With PBEsol, we obtain for the band of the wag of CH2 bonded to two C (mixed with the twist of CH2 bonded to two C; 4 modes per cell) at the reacting site after the step O-H* + Ir(EtCp)(cod) → O-Ir(cod)* + EtCpH (cod = 1,5-cyclooctadiene) on (101)-oriented alpha-cristobalite SiO2 with 4.9 Q3 Si-OH surface sites per nm² (in-plane cell area of 1.6 nm²) (remark: not checked against measurements; another conformer than in r2SCAN+rVV10; the product may have lower forms) an infrared intensity I⊥ (per cell, field perpendicular to the surface plane) of 0.3 km/mol.
With PBEsol, we obtain for the band of the antisymmetric C-H stretch of CH3 bonded to Si (2 modes per cell) at the reacting site after the step SiH3CH3(g) → SiH2CH3* + H* (at two bonded surface atoms (bare Ge and bare Ge)) on otherwise H-terminated Si(110) (in-plane cell area of 1.3 nm²) (remark: not checked against measurements; the product may have lower forms) an infrared intensity I⊥ (per cell, field perpendicular to the surface plane) of 0.8 km/mol.
With r2SCAN+rVV10, we obtain for the band of the antisymmetric N-H stretch of hydrogen-bonded NH2 bonded to Si (one mode per cell) at the reacting site after the step N-H* + HfCl4 → N-HfCl3* + HCl on NH2/NH-terminated amorphous Si3N4 (4.3 NH2/nm², 4.3 NH/nm²) (in-plane cell area of 1.2 nm²) (remark: not checked against measurements; one small patch, and a learned potential made the glass; the product may have lower forms) an infrared intensity I⊥ (per cell, field perpendicular to the surface plane) of 6.8 km/mol.